DFT results

crystal; symmetry; system; functional; remark; result
TiSi (titanium monosilicide); Pnma, #62; randomly located silicon vacancy defects (V_Si), defect site fraction 12.0/100 overall, 24% on Si sites, spin-polarized with FM initial guess; LDA on PBEsol geometries; "the lattice partly rebuilt itself on relaxing; a cell changed shape, which a film might not allow; not fully relaxed; relaxed without spin"; electronic density of states at the Fermi energy, N(EF) 0.87 states/(eV atom)
W (tungsten); Im-3m, #229; random substitution of tungsten by arsenic, N_defects/N_sites = 3.0/100; GGA-PBEsol; -; electronic density of states at the Fermi energy, N(EF) 0.45 states/(eV atom)
TaSi₂ (tantalum disilicide); P6₂22, #180; unsupported 0.37-nm-thick nanosheet with (10-10) faces, made, 5 atomic planes, both surfaces truncated at the Si plane 0.66 Å above the next Si plane; r²SCAN; -; electronic density of states at the Fermi energy, N(EF) 0.449 states/(eV atom)
VSi₂ (vanadium disilicide); P6₂22, #180; isolated [2-1-10] wire in vacuum, 0.97 nm in diameter,, 27 atoms per unit cell, composition V₉Si₁₈; PBEsol on rescaled r2SCAN geometries; partly reconstructed from the ideal cut; electronic density of states at the Fermi energy, N(EF) 0.690 states/(eV atom)
CoSi₂ (cobalt disilicide); Fm-3m, #225; random substitution of cobalt by platinum, 9% of Co sites, equivalent to 2.9 per 100 total lattice sites; GGA-PBEsol; -; electronic density of states at the Fermi energy, N(EF) 0.30 states/(eV atom)
HfAl₃; I4/mmm, #139; unsupported 1.16-nm-thick nanosheet with (101) faces, made, D0_22, 13-layer slab, both surfaces Al-terminated, cleavage plane 0.90 Å above the next Al plane; PBEsol + non-self-consistent spin-orbit coupling on rescaled r2SCAN geometries; partly reconstructed from the ideal cut; electronic density of states at the Fermi energy, N(EF) 0.277 states/(eV atom)
Al₃Ni₂; P-3m1, #164; O atoms dispersed at random in the lattice interstices, 12.0 per 100 lattice sites, begun near sites of Ni, with those atoms pushed between the sites instead; LDA on PBEsol geometries; not fully relaxed; electronic density of states at the Fermi energy, N(EF) 0.32 states/(eV atom)
ZrSi2; Cmcm; free-standing 0.93 nm diameter [001] nanowire, 15 atoms per repeat, as Zr5Si10; PBEsol on rescaled r2SCAN geometries; partly reconstructed from the ideal cut; electronic density of states at the Fermi energy, N(EF) 0.277 states/(eV atom)
Re; P63/mmc; free-standing 1.12 nm thick (0001) film, 5 atomic layers; PBEsol on rescaled r2SCAN geometries; -; electronic density of states at the Fermi energy, N(EF) 0.813 states/(eV atom)
AlOs; Pm-3m, #221; unsupported 4.03-nm-thick nanosheet with (110) faces, made, 19-layer slab; PBEsol + non-self-consistent spin-orbit coupling on rescaled r2SCAN geometries; -; electronic density of states at the Fermi energy, N(EF) 0.673 states/(eV atom)
amorphous Ti36Al24O40; -; melt-quenched; GGA-PBEsol; "its elements have begun to separate, so it may depend on the cell's size; not fully relaxed; a learned potential made the glass"; Fermi-level density of states 0.50 states/(eV atom)
PtAl₂ (platinum dialuminide); Fm-3m, #225; unsupported 1.08-nm-thick nanosheet with (100) faces, made, 7 atomic layers, symmetric Al termination; PBEsol on rescaled r2SCAN geometries; -; electronic density of states at the Fermi energy, N(EF) 0.510 states/(eV atom)
HfSi₂ (hafnium disilicide); Cmcm, #63; unsupported 0.73-nm-thick nanosheet with (001) faces, made, 4-layer slab; r²SCAN; -; electronic density of states at the Fermi energy, N(EF) 0.342 states/(eV atom)
amorphous Ir60Ta15N25; -; melt-quenched; GGA-PBEsol; "its elements have begun to separate, so it may depend on the cell's size; a learned potential made the glass"; Fermi-level density of states 0.67 states/(eV atom)
PdSi (palladium monosilicide); Pnma, #62; isolated [010] wire in vacuum, 1.36 nm in diameter,, 34 atoms per unit cell, composition Pd₁₇Si₁₇; RPBE on rescaled r2SCAN geometries; -; electronic density of states at the Fermi energy, N(EF) 0.455 states/(eV atom)
ZrN; Fm-3m; free-standing 1.07 nm diameter [110] nanowire, 24 atoms per repeat, as Zr12N12; RPBE on rescaled r2SCAN geometries; -; electronic density of states at the Fermi energy, N(EF) 0.353 states/(eV atom)